DFT results

[DFT (r2SCAN)] PuOCl (plutonium oxychloride) [P4/nmm], (100) facet, slab thickness = 3.9 Å: magnetic moment per atom = 1.67 μB/atom
[hybrid DFT (HSE06)] Ga1 Pd2 Sr2 (100) surface [C2/c], slab thickness = 9.8 Å: mean density of states in a window of roughly ±0.2 eV centred on E_F = 0.414 states/eV per atom
[DFT (r2SCAN)] Ba1 Ga2 Ni2 (100) surface [I4/mmm], slab thickness = 8.3 Å: mean density of states in a window of roughly ±0.2 eV centred on E_F = 0.584 states/eV per atom
[WC] RbKNaSb [F-43m]: atomic volume = 34.1 Å3/atom
[PET-MAD-S 1.6 (machine-learned potential)] HgGa2Po4 [I-42m]: shear modulus (VRH average) = 13.83 GPa, aggregate Young's modulus Y (VRH) = 36.19 GPa, elastic stiffness constant C11 = 46.51 GPa, elastic stiffness constant C12 = 32.32 GPa, elastic stiffness constant C13 = 23.58 GPa, elastic stiffness constant C33 = 37.00 GPa
[DFT (LDA)] RuFeP4 [P2/m], (110) surface, 12.2 Å film (remark: doubtful: it includes the strain energy of another functional's geometry): surface energy per unit area = 1.81 J m-2
[DFT-PBEsol] Be4 Fe1 Si1 [F-43m]: birefringence (n_e − n_o) = 0.000
[DFT (r2SCAN)] Cr3 N2 [R-3c], neutral C(i) defect, 40 atoms per supercell (remark: doubtful: the average over energy may be far from the value at the Fermi level itself, and can even change the other way): mean density of states in a window of roughly ±0.4 eV centred on E_F = 0.934 states/eV per atom
[DFT (r2SCAN)] Sc2IrCo [P4/mmm], Mg substituting for Sc, 1 in 16: mean density of states in a window of roughly ±0.4 eV centred on E_F = 0.451 states/eV per atom, spin polarization near the Fermi level = -13.19 %, net spin magnetic moment per cell = 2.612 Bohr magnetons, largest local magnetic moment (spin contribution) = 1.211 Bohr magnetons
[hybrid DFT (HSE06)] Ba2 La1 Nb1 O6 [C2/m], Cd(Nb) defect, 1/4 substitution (remark: doubtful: it includes the strain energy of another functional's geometry): substitutional energy = 13.23 eV
[hybrid DFT (HSE06)] At1 Ba1 Bi1 Sr1 [R3m], neutral Vac(Sr) defect, 28 atoms per supercell (remark: doubtful): calculated HOMO-LUMO gap = 0.658 eV
[PET-OMat-S (machine-learned potential)] Rh1 Ta8 [I4/mmm]: atomic volume = 17.7 Å3/atom
[DFT-PBEsol] portlandite CaH2O2, neutral Vac(Ca) defect, 45-atom simulation cell, with respect to the elemental phases: E_f = 10.21 eV
[DFT-PBEsol] Ir1 Ni1 O4 (001) surface [P2/c], slab thickness = 7.5 Å: mean density of states in a window of roughly ±0.2 eV centred on E_F = 0.658 states/eV per atom, spin polarization near the Fermi level = 0.96 %, largest local magnetic moment (spin contribution) = 0.292 Bohr magnetons
[PET-MAD-S 1.6 (machine-learned potential)] Pd2AuCuSn4 [P-3m1]: shear modulus (VRH average) = 24.37 GPa, aggregate Young's modulus Y (VRH) = 67.05 GPa, elastic stiffness constant C11 = 114.1 GPa, elastic stiffness constant C12 = 93.23 GPa, elastic stiffness constant C13 = 60.35 GPa, elastic stiffness constant C33 = 153.0 GPa
[DFT (LDA)] Ba1 In2 Te4 (101) surface [P4/nbm], slab thickness = 10.9 Å: electron affinity = 4.29 eV
[DFT (LDA)] Ni6 Se1 Sn1 Te1 (100) surface [I4mm], slab thickness = 5.6 Å (remark: doubtful: the cells may differ in a second way, such as a distortion that only some of them made, so their differences needn't come from the stated change): mean density of states in a window of roughly ±0.2 eV centred on E_F = 0.789 states/eV per atom
[PET-MAD-S 1.6 (machine-learned potential)] Al1 C2 Ge1 Nb4 [P-6m2]: shear modulus (VRH average) = 105.9 GPa, aggregate Young's modulus Y (VRH) = 266.1 GPa, elastic stiffness constant C11 = 295.7 GPa, elastic stiffness constant C12 = 89.85 GPa, elastic stiffness constant C13 = 151.7 GPa, elastic stiffness constant C33 = 268.1 GPa
[optB88-vdW] B2 VRu [Pm-3m], Sc(V) defect, 1/16 substitution (remark: doubtful: it includes the strain energy of another functional's geometry): substitutional energy = -0.99 eV
[DFT-PBEsol] KMnF4 (potassium tetrafluoromanganate(III)) [P2_1/c], (010) facet, slab thickness = 3.8 Å: magnetic moment per atom = 0.67 μB/atom
[DD-r2SCANH] Ca1 O4 Y2 [Cmcm], Bi(Y) defect, 1/8 substitution: calculated width of the largest electronic gap close to E_F = 4.762 eV, calculated HOMO-LUMO gap = 4.762 eV
[DFT (r2SCAN)] Ba2 O2 Ru1 Se2 [C2/m]: largest local magnetic moment (spin contribution) = 1.247 Bohr magnetons
[DFT-PBEsol] C1 N3 Zr4 [P-1], neutral Vac(Zr) defect (site 5 of 5), 32-atom simulation cell, with respect to the elemental phases: E_f = 3.75 eV
[hybrid DFT (HSE06)] ZnMoO4 [P2/c], Ge substituting for O (2-fold site), 12.5% Ge: calculated width of the largest electronic gap close to E_F = 1.494 eV, calculated HOMO-LUMO gap = 1.494 eV, net spin magnetic moment per cell = 2 Bohr magnetons [experimental value: undoped ZnMoO4 (wolframite, P2/c): band gap 3.22 eV]